We ran HSE06 on r2SCAN geometries on a Ga atom (bonded to 4 O at 1.80 to 1.89 Å) in amorphous InGaZnO4 of low density (5.24 g/cm³) (defect-free, quenched sample 5) (remark: such values missed their lab check; a learned potential made the glass) and found that its C_Q(⁷¹Ga) is -15.3 MHz.